Computed values

compound & case & functional & remark & result \\
\hline
a-In–Ga–Zn–O with cation ratio In:Ga:Zn = 4:2:3 & In atom (with a share of the trapped electrons; neighbours O at 2.15, 2.17, 2.18, 2.22 and 2.38 Å; nearest metal In at 3.16 Å; 1.99 Å from the defect) at an O vacancy holding one H (charge -1; as H on metal; the missing O was bonded to 3 In and 1 Zn; nearest metals In at 2.0 Å, In at 2.0 Å, Zn at 2.3 Å, In at 2.7 Å and Zn at 3.2 Å) & r2SCAN & a learned potential made the glass; it may ionize in a larger cell; metals trap two of the electrons, and in HSE06 such forms are almost never as stable as charge +1 & change in atomic-sphere s occupancy Δns (same atom, with the defect minus without) 0.06 \\
a shorted capacitor of polar (Pca21) Hf0.5Zr0.5O2 (001) between Ta-ended TaN(111) electrodes & 8 cation planes thick, ordered alloy, rock-salt TaN strained to fit the film, abrupt single-domain model, polarization counted from cubic fluorite, with 1/2 O added and 1/2 H added for each outermost cation at its top interface, polarized away from the top interface, planes counted from the interface that the polarization points away from & r2SCAN+rVV10 & not checked against measurements; an electrode reconstructed & Fermi-level density of states of cation layer 7 0.0066 per eV per cation; Fermi-level density of states of cation layer 8 0.16 per eV per cation \\
hydroxylated m-HfO2(-111) surface (OH coverage: 2.3 nm⁻² terminal, 2.3 nm⁻² bridging) & band of the C-C stretch of CH2 bonded to C and Si (mixed with the C-C stretch of CH3 bonded to C; rock of CH3 bonded to C; the lower in wavenumber of 2 such; one mode per cell) at the reacting site after the step O-H* + Si(nPr)Cl3 → O-Si(nPr)Cl2* + HCl, 1.3 nm² surface cell & r2SCAN+rVV10 & not checked against measurements; the product may have lower forms & IIR per cell (E ⊥ surface) 12 km/mol \\
amorphous In-Ga-O with In:Ga = 2:1 & O atom (bonded to 2 In and 1 Ga; to 3 In and 1 Ga without the defect; 2.29 Å from the defect) at an O vacancy (charge +2; the missing O was bonded to 2 In and 1 Ga; nearest metals Ga at 2.0 Å, In at 2.2 Å, In at 2.6 Å, In at 3.0 Å and Ga at 3.4 Å) & HSE06 on r2SCAN geometries & such values missed their lab check; a learned potential made the glass & oxygen-17 quadrupolar coupling C_Q 5.59 MHz \\